Computed values

| Compound | Symmetry | Case | Theory | Remark | Electron affinity [eV] |
|---|---|---|---|---|---|
| ZrPbO4 | I41/a | (110) surface, 5.5 Å film | PBEsol | - | 5.49 |
| In2Tl3I5(100) slab | C2/m | 14.0 Å slab | LDA | doubtful: the cells may differ in a second way, such as a distortion that only some of them made, so their differences needn't come from the stated change | 3.68 |
| SnPb3S2Se2(110) slab | P4/mmm | 8.9 Å slab | HSE06 | - | 3.40 |
| RhPCl2 | P3m1 | 2D slab, 1 monolayer | r2SCAN+rVV10 | doubtful | 5.11 |